DFT results

Sr2IrAuN (space group P4/mmm, No. 123)
functional: DFT-r2SCAN
visible light transmittance of a 10 nm film: 36 %

AuAsSe (space group P1, No. 1)
functional: DFT-r2SCAN
visible light transmittance of a 10 nm film: 37 %

CuSb (space group Cmcm)
functional: DFT-r2SCAN
visible light transmittance of a 10 nm film: 32 %

Sr3Pt4Ge4 (space group Immm, No. 71)
functional: DFT-r2SCAN
visible light transmittance of a 10 nm film: 41 %

CaPdPt2Si2 (space group P-3m1, No. 164)
functional: DFT-r2SCAN
visible light transmittance of a 10 nm film: 33 %

LaZn2AsN (space group Cmcm, No. 63)
functional: DFT-r2SCAN
visible light transmittance of a 10 nm film: 43 %

CaSb (space group P-62m, No. 189)
functional: r2SCAN+rVV10
visible light transmittance of a 10 nm film: 54 %

LaAsSe (space group I4/mmm, No. 139)
functional: r2SCAN+rVV10
visible light transmittance of a 10 nm film: 66 %

ReOF3 (space group P42/mnm)
functional: r2SCAN+rVV10
visible light transmittance of a 10 nm film: 83 %

SmTe3 (space group Cmcm, No. 63)
functional: r2SCAN+rVV10
visible light transmittance of a 10 nm film: 57 %

Ag3TeSe (space group R32, No. 155)
functional: DFT-r2SCAN
visible light transmittance of a 10 nm film: 57 %

Ba2BiAs2 (space group Immm)
functional: r2SCAN+rVV10
visible light transmittance of a 10 nm film: 37 %

LiCaPt2Si2 (space group P-3m1, No. 164)
functional: DFT-r2SCAN
visible light transmittance of a 10 nm film: 37 %

BaCuAgAs2 (space group I-4m2)
functional: DFT-r2SCAN
visible light transmittance of a 10 nm film: 32 %

CaCuSi (space group P6_3/mmc, No. 194)
functional: DFT-r2SCAN
visible light transmittance of a 10 nm film: 33 %

CaAs (space group P63/mmc)
functional: r2SCAN+rVV10
visible light transmittance of a 10 nm film: 62 %